Simulation summary

## ScTaSiGe in Pmc2₁
SevenNet-l3i5 (machine-learned potential) results
remark: without LO-TO splitting
top zone-centre optical mode: 381 cm^-1

## Hf₂ZrWC₄ in C2/m, -1% (100) biaxial strain
SevenNet-l3i5 (machine-learned potential) results
E_strain: 3.510 meV per atom
average in-plane normal stress (+ tensile, − compressive): -4.680 GPa